## CuPtNi4 (Amm2, No. 38)
DFT-r2SCAN results
total magnetic moment per atom: 0.51 μB/atom